First-principles data

AgH4NS4W (space group No. 82) was studied in r²SCAN+rVV10, where its average Bader charge of Ag equals 0.40 e, its average Bader charge of W equals 1.77 e, its average Bader charge of N equals -1.14 e, its average Bader charge of H equals 0.49 e and its average Bader charge of S equals -0.74 e. Within r²SCAN, TlAg(SO4)2 (space group C2/m) is found to have an enthalpy of formation of -1.17 eV per atom. Within r²SCAN, AcPdAs (space group P63/mmc) is found to have an enthalpy of formation of -1.36 eV per atom. Within HSE06, AgO8RbTc2 (space group No. 12) is found to have a theoretical direct gap Eg^dir of 3.29 eV and a theoretical band gap including spin-orbit coupling of 3.22 eV. Br8Fe2Hg (space group No. 12) was studied in r²SCAN+U+rVV10, where its hole effective mass along a equals 2.5 mₑ, its b-axis hole effective mass equals 3.0 mₑ and its mh* (⊥ ab plane) equals 6.4 mₑ. Within r²SCAN, Ta3W (space group No. 65) is found to have a cell volume per atom of 17.4 Å³/atom. Hf2RhZn (space group No. 123) was studied in r²SCAN, where its Fermi-level density of states equals 0.52 per eV per atom. Within r²SCAN, Ca2Pt2Al3 (space group C2/m) is found to have a bandwidth of hyperbolic dispersion of 0.00 eV and a mean imaginary dielectric constant ε₂ due to interband transitions at wavelengths of 800 to 2500 nm of 28. Ag3PS3 (space group C2/c) was studied in r²SCAN, where its electron DOS mass mde equals 1.1 mₑ, its conduction-band effective DOS at room temperature equals 2.8e+19 cm⁻³, its CB1–CB2 separation equals 0.16 eV, its effective mass of a hole (m*h) equals 1.3 mₑ, its effective hole mass for density of states calculations equals 1.9 mₑ and its valence band effective density of states Nv at room temperature equals 6.6e+19 cm⁻³. Within r²SCAN, Al3Pd4Zn (space group No. 166) (remark: metallic, and in good metals electrons carry most of the heat) is found to have a bulk/shear modulus ratio of 3.21, a vl of 5.31 km/s, a transverse sound velocity of 2.49 km/s, an average sound velocity of 2.81 km/s, a θD of 345 K and a lower limit of lattice thermal conductivity of 0.98 W m⁻¹ K⁻¹. Within r²SCAN+U shifted to the HSE06 gap, CrF5Ga (space group No. 71) is found to have a refractive index n along [100] at λ = 589 nm of 1.46, an index of refraction along b at a wavelength of 589 nm of 1.46 and a refractive index nc at 589 nm of 1.47. lanthanum aluminate (space group No. 15) was studied in r²SCAN, where its effective electron mass at 4° to the ab-plane normal equals 2.3 mₑ, its electron effective mass along a direction 4° from [100] equals 5.8 mₑ and its effective electron mass in the b direction equals 5.8 mₑ. AlGa5In2 (space group No. 2) was studied in r²SCAN, where its main component Vzz of the EFG tensor at In equals -9.00 ×10²¹ V/m², its EFG asymmetry (In) equals 0.09, its unsigned quadrupole coupling constant (QCC) of In equals 168 MHz, its highest zero-field quadrupole resonance frequency of the In nuclei equals 28.0 MHz, its main component Vzz of the EFG tensor at Al equals -2.39 ×10²¹ V/m² and its EFG asymmetry (Al) equals 0.13. Within r²SCAN, LuNiSi3 (space group No. 65) is found to have an average Bader volume of Lu of 13.9 Å^3, an average Bader volume of Ni of 14.7 Å^3 and an average Bader volume of Si of 16.5 Å^3. Ba2Ti6O11N2 (space group Cm) was studied in r²SCAN shifted to the HSE06 gap, where its refractive index n along [100] at λ = 589 nm equals 2.33, its refractive index n for 589 nm light polarised normal to (001) equals 2.47 and its index of refraction along b at a wavelength of 589 nm equals 2.51. Within r²SCAN, Ca2IrPdSn4 (space group No. 38) is found to have an imaginary part of the interband dielectric function at 0.5 eV of 43, an imaginary part of the interband dielectric function at 0.75 eV of 31, an imaginary part of the interband dielectric function at 1 eV of 24, an imaginary part of the interband dielectric function at 1.25 eV of 21, an imaginary part of the interband dielectric function at 1.5 eV of 17 and an imaginary part of the interband dielectric function at 2 eV of 16. AgAs4La2Pt3 (space group No. 115) was studied in r²SCAN, where its unscreened Drude plasma energy equals 3.50 eV, its lowest of the three principal unscreened plasma energies equals 2.51 eV, its lowest plasmon energy ħω_pl equals 13.46 eV, its solar absorptance of an opaque sample equals 48 %, its VLT (10 nm film) equals 28 % and its bandwidth of hyperbolic dispersion equals 0.00 eV. Ba2CeSe5Zn (space group No. 36) was studied in r²SCAN+rVV10 shifted to the HSE06 gap, where its theoretical absorption onset relative to the band gap equals 0.49 eV, its absorption threshold for vertical transitions at α = 10 μm⁻¹ equals 2.45 eV, its coefficient of direct absorption for 589 nm light equals 2.0 per μm and its ideal solar cell efficiency η (thickness L = 0.5 μm, direct absorption) equals 17.1 %. FeSe4V2 (space group No. 8) was studied in r²SCAN, where its ΔE_hull equals 25 meV/atom, its cohesive energy per atom equals 4.26 eV per atom and its D_calc equals 5.85 g/cc. Within r²SCAN, CrMo4V8 (space group No. 12) is found to have a resistivity × MFP, worst axis of 9.86 ×10⁻¹⁶ Ω m². LaO6SrTi2 (space group No. 121) was studied in r²SCAN+U, where its bandwidth of hyperbolic dispersion equals 0.00 eV and its mean imaginary dielectric constant ε₂ due to interband transitions at wavelengths of 800 to 2500 nm equals 0.59. CoIr2Se6 (space group No. 58) was studied in r²SCAN, where its cell volume per atom equals 19.0 Å³/atom. C3Ta2Y2 (space group No. 12) was studied in r²SCAN, where its imaginary part of the interband dielectric function at 0.5 eV equals 26, its imaginary part of the interband dielectric function at 0.75 eV equals 18, its imaginary part of the interband dielectric function at 1 eV equals 15, its imaginary part of the interband dielectric function at 1.25 eV equals 15, its imaginary part of the interband dielectric function at 1.5 eV equals 15 and its imaginary part of the interband dielectric function at 2 eV equals 15. Within r²SCAN, MnPd10 (space group No. 12) (remark: metallic, and in good metals electrons carry most of the heat) is found to have a bulk/shear modulus ratio of 2.85, a vl of 4.78 km/s, a transverse sound velocity of 2.34 km/s, an average sound velocity of 2.63 km/s, a θD of 318 K and a lower limit of lattice thermal conductivity of 0.87 W m⁻¹ K⁻¹.